With DFT-HSE06, we obtain for an O vacancy near the Al2O3/As-terminated In0.5Ga0.5As(001) interface (depth 1.8 Å into a-Al2O3 above interface 1, the upper In0.5Ga0.5As(001) face with As termination, bonded to 4 Al) (remark: one site in one model; one charge is only metastable; the glass itself may hold the carrier; this method missed its lab check) a (0/-1) charge transition level above the VBM of In0.5Ga0.5As of 1.23 eV, a CTL (0/-1) depth below the In0.5Ga0.5As CBM of -0.71 eV, an E(0/-1) − EV, with EV of amorphous Al2O3 of 5.23 eV, a conduction band minimum of amorphous Al2O3 minus the (0/-1) charge transition level of 0.20 eV, a (0/-2) charge transition level above the VBM of In0.5Ga0.5As of 1.06 eV and a CTL (0/-2) depth below the In0.5Ga0.5As CBM of -0.55 eV.